Crystal	Symmetry	System	Theory	Remark	Result
monoclinic HfO2	P21/c	Zr on Hf's site next to interstitial H, charge 0, spin 1/2, about C1 symmetry, nucleus: H with 1 O at 0.98 Å and 1 Zr at 2.34 Å, part of the defect, 2.34 Å from the atom with the most spin	DD-PBE0 on HSE06 geometries	this charge is never the stable one	isotropic component of the ¹H hyperfine tensor 8.16 MHz; ¹H anisotropic hyperfine constant b (A∥ = a + 2b) 3.33 MHz; spin-up minus spin-down electron count in the atom's Voronoi cell 0.015 electrons
gallium mononitride	-	boron–iron complex (B_Ga–Fe_Ga), charge 0, C1 symmetry, local vibrational mode: the 5th highest of 7, in a phonon gap	r2SCAN	-	KE(defect B)/KE(mode) 0.22; modal KE fraction (N neighbour, 1.65 Å from defect B) 0.20; modal KE fraction (N neighbour, 1.66 Å from defect B) 0.16; modal KE fraction (N neighbour, 1.67 Å from defect B) 0.13; modal KE fraction (N neighbour, 1.68 Å from defect B) 0.10; kinetic energy distribution (KED) fraction for one iron atom in the vicinity of the defect 0.04
diamond cubic Si	Fd-3m	interstitial Si, net spin 0 μB at charge 0 and 1 μB at charge -1	r2SCAN	one charge would lose its carrier to a band; such values missed their lab check	E(q = 0, Req of q = -1) − E(q = 0, Req of q = 0) 0.05 eV; S (q = 0, from the q = -1 geometry) 2.7; ħω_eff, charge state q = 0, along the 0/-1 configuration coordinate 20 meV; E(q = -1, Req of q = 0) − E(q = -1, Req of q = -1) 0.05 eV; S (q = -1, from the q = 0 geometry) 2.5; ħω_eff, charge state q = -1, along the 0/-1 configuration coordinate 20 meV
hafnium(IV) silicate	I4₁/amd, tetragonal	copper dopant on a hafnium site (Cu_Hf), net spin 2 μB at charge -1 and 1 μB at charge -2	DD-r2SCAN	such values missed their lab check	vertical emission energy for radiative capture of an electron by the defect in charge state -1 5.19 eV; vertical photoionisation energy for electron release from charge state -2 7.66 eV; vertical emission energy for radiative hole capture at charge state -2 0.92 eV; vertical photoionization energy for hole emission from charge state -1 3.40 eV
gaseous TiF3(NH2)	-	name: amidotrifluorotitanium	binary-encounter-Bethe (BEB) theory on G0W0 levels//ωB97X-D3(BJ)	not checked against measurements	peak total electron-impact ionisation cross-section 9.38 Å²; electron ionization (EI) cross-section peak energy 104 eV
Si on the Mo site at the coincidence interface between the (110) face of tetragonal MoSi₂ and two graphene layers	-	one antisite atom per 0.71 nm², matched at 4:13 surface cells, rotated by 13.9°, graphene strained by 2.1% and 1.8%	RPBE+D4	not checked against measurements; an idealized interface, with no sites tried inside the graphene	solute binding energy at the most stable site relative to a substitutional site in bulk MoSi₂, negative if bound -3.83 eV
titanium diboride	P6/mmm, hexagonal	bound Cl–vacancy pair, with the vacancy on the B site,, Cl next to 3 B and 6 Ti, including the vacancy's formation, Cl taken from HCl with release of H2, removed B referred to the pure element	r2SCAN+rVV10 on rescaled r2SCAN geometries	not checked against measurements	solution energy without ZPE correction 9.64 eV; ZPE-corrected solution energy (ZPE from r2SCAN) 9.65 eV
amorphous In-Ga mixed oxide with a molar In-to-Ga ratio of 2:1	-	Ga atom (bonded to 4 O at 1.83 to 1.89 Å), defect-free, quenched sample 7	LAK on r2SCAN geometries	such values missed their lab check; a learned potential made the glass; the sign means little, as η is near 1	gallium-71 quadrupolar coupling C_Q 13.5 MHz
2-electron reduction of [GeF₂(OH)₂(H₂O)₂] to [GeOF₂]²⁻ in water with release of 3 H₂O	-	-	ωB97M-V/C-PCM//B3LYP-D4 with no outer waters and a literature proton hydration energy	the same calculation in ωB97M-V/SMD missed its lab check	standard reduction potential vs. SHE -0.91 V
bare Ru(0001)	-	band of the antisymmetric C-H stretch of CH3 bonded to N (the 2nd highest in wavenumber of 3 such; 7 modes per cell) at the reacting site after the step Ta(NMe2)5 → Ta(NMe2)4* + NMe2*, 1.0 nm² cell	r2SCAN+rVV10	such values missed their lab check in r2SCAN+rVV10; the product may have lower forms	minimum harmonic wavenumber among the band's modes 2935 cm-1; ω_harm (highest mode of the band) 3031 cm-1
pristine (110) facet of Ta	-	ordered monolayer of the thiol C11H24S (R-SH → RS* + ½ H2, R = undecyl), 3.72 molecules per nm², 2 per cell	optB88-vdW on rev-vdW-DF2 geometries	not checked against measurements	monolayer formation energy per molecule from the uncoated substrate and the vapor (negative values favorable) -3.90 eV
(110) CuCl	-	ligand transfer Cl* + BBr3 → Br* + BClBr2, which hands Br to a top Cu atom (originally bonded to 3 Cl), 1.60 nm² cell	rev-vdW-DF2//r2SCAN+rVV10	r2SCAN+rVV10 missed its lab check on barriers; includes a rearrangement after desorption; the ligand ends on another atom; the whole slab distorted, so it may not be the real surface	overall barrier height with desorption, max(Ej − Ei) for state j after state i 0.44 eV
B3-type Al₀.₆₇Sc₀.₃₃N with cation-site occupancies of 8.33% Ca and 8.33% Hf	-	stress-free, one quasi-random Al24Sc16Hf4Ca4N48 cell	LDA	not checked against measurements	ΔE vs. wurtzite (B4) 143.1 meV per formula unit
wurtzite ZnO	P63mc	Co on Zn's site, charge +1, 4 unpaired electrons, no free-carrier scattering, 1e20 defects/cm³, 300 K, relaxation-time approximation	r2SCAN + T-matrix and Boltzmann transport	this method missed its lab check on dopants that give free carriers; the defect's scattering is probably a little low; leaves out scattering by the defect's spin or reorientation; the change in the bonds probably reaches beyond the atoms calculated	phonon frequency at 50% cumulative lattice thermal conductivity 2.2 THz; phonon MFP at 50% thermal conductivity accumulation 120 nm
a-InGaZnO (In:Ga:Zn = 3:2:1)	-	O atom (neighbours Ga at 1.96 Å (which has 5 O), Zn at 1.97 Å (4 O), Zn at 2.04 Å (5 O), In at 2.32 Å (6 O)), defect-free, quenched sample 3, 1 eV broadening, energy scale calibrated to ZnO's measured peak	r2SCAN with half a core hole	such values missed their lab check; a learned potential made the glass	rising-edge energy at 0.25 Mb in the O K-edge absorption spectrum 531.62 eV; absorption-weighted mean photon energy ⟨E⟩ at the O K edge from 528 to 548 eV 539.00 eV; O K-edge XANES peak energy (peak 1 of 3) 533.8 eV; E_peak (O K-edge XAS, 2nd of 3 peaks) 540.7 eV; energy of the 3rd of 3 absorption maxima at the oxygen K edge 544.9 eV
Ge(100)-(2×1) slab with one OH at the same end of every dimer in a row and one H at the opposite end	-	C atom (in C9H17N2Zr; bonded to 3 H and N; one of 4 alike) of the adsorbed product of the step O-H* + ZrCp(NMe2)3 → O-Zr(C5H5)(NMe2)2* + HNMe2, coverage 0.78 per nm²	r2SCAN ΔSCF on r2SCAN+rVV10 geometries	its lab check passed, but had no case like this; the product may have lower forms	C 1s BE (vs. E_vac of the adsorbate-free surface, one-point calibration to experiment) 289.89 eV
La₅Cu₄As₄O₄Cl₂	I4/mmm, tetragonal	-	r2SCAN	-	lattice constant a 4.108 angstrom; c 41.941 angstrom
amorphous Ga-Zn oxide (Ga:Zn = 2:1)	-	Ga atom (bonded to 4 O; 3.51 Å from the defect) at an O vacancy holding two H (charge 0; as two H on metals; the missing O was bonded to 2 Ga and 2 Zn; nearest metals Zn at 1.7 Å, Ga at 2.0 Å, Ga at 2.2 Å, Zn at 2.4 Å and Zn at 3.5 Å)	r2SCAN	not checked against measurements; a learned potential made the glass; with the core hole its sign may differ	initial-state gallium 1s core-electron binding energy minus its mean value in the film without defects 0.22 eV; initial-state ΔBE(Ga 1s) vs. the same atom without the defect -0.09 eV
amorphous Ga-Zn mixed oxide with a molar Ga-to-Zn ratio of 5:1	-	Ga atom (bonded to 4 O; 2.53 Å from the defect) at interstitial H (charge +1; as a hydroxyl; nearest metals Ga at 2.4 Å, Ga at 2.4 Å, Ga at 2.4 Å, Ga at 2.5 Å and Ga at 2.9 Å)	HSE06 on r2SCAN geometries	such values missed their lab check; a learned potential made the glass	gallium-71 quadrupolar coupling C_Q -8.7 MHz
bare cubic TaN(100), distorted	-	N atom (bonded to 2 C and Ta, and to Ta of the surface; N-C 1.47 Å, N-Ta 2.27 Å, N-surface Ta 2.33 Å) of intact adsorbed Ta(NMe2)5, coverage 0.65 per nm²	r2SCAN ΔSCF on r2SCAN+rVV10 geometries	not checked against measurements; the thin slab distorts; the surface is metastable, as it has a lower form; partly dissociated, with a bond stretched by over 18%; the slab is probably too thin, so it may be 0.4 eV off	core-level N 1s binding-energy shift (relative to N bonded to 2 C and Ta in gaseous Ta(NMe2)5, a mean over 5 such atoms, after adding the adsorbate-free surface's work function) -0.31 eV; initial-state part of the N 1s shift (relative to N bonded to 2 C and Ta in gaseous Ta(NMe2)5, a mean over 5 such atoms, after adding the adsorbate-free surface's work function) 1.58 eV; final-state (screening) part of the N 1s shift (relative to N bonded to 2 C and Ta in gaseous Ta(NMe2)5, a mean over 5 such atoms, after adding the adsorbate-free surface's work function) -1.89 eV
a-InGaZnO (In:Ga:Zn = 4:2:3)	-	Zn atom (bonded to 4 O; 3.22 Å from the defect) at an O vacancy (charge +2; the missing O was bonded to 4 In; nearest metals In at 2.3 Å, In at 2.5 Å, In at 2.6 Å, Zn at 3.2 Å and In at 3.4 Å)	LAK on r2SCAN geometries	such values missed their lab check; a learned potential made the glass	⁶⁷Zn quadrupolar coupling constant C_Q -31.6 MHz
nitrided SiO2 on the polar faces of 4H-SiC	-	O atom (bonded to 2 Si at 1.60 to 1.69 Å with an angle of 115°; 2.3 Å from the defect's centre; 2.8 Å into the amorphous SiO2 from the interface at the Si face (0001) of 4H-SiC) at interstitial H (charge -1; 3.1 Å into the amorphous SiO2 from the interface at the Si face (0001) of 4H-SiC) in a stack	r2SCAN ΔSCF on HSE06 geometries	atoms' shifts narrowly missed their lab check; one small model of the interface	core-level shift (CLS) of O 1s from its mean binding energy inside the pristine (defect-free) amorphous SiO₂ -2.17 eV
Al(CH₃)F₂* → AlF₂* + CH₃* on Al/Ru-terminated RuAl(110)	-	-	RPBE//rev-vdW-DF2	-	activation energy from the adsorbed reactant 0.03 eV; transition-state level on the energy profile, with the gas-phase reactant as zero -0.78 eV
4H-carborundum	-	boron–silicon complex (B_C–Si_C), in its lowest form at each charge	DD-r2SCAN	not checked against measurements	donor level (1+/0) above Ev 1.12 eV; pressure coefficient of the (+1/0) transition level relative to the valence band maximum 13 meV/GPa; pressure coefficient of the depth of the (+1/0) charge transition level below the conduction band edge -10 meV/GPa